DFT results

fluorite-type cobalt disilicide, biaxial ε_∥ = -1%, (001) plane by GFN1-xTB (tight binding) (remark: without LO-TO splitting) -> highest phonon wavenumber at q = 0 (without LO–TO splitting) 345 cm⁻¹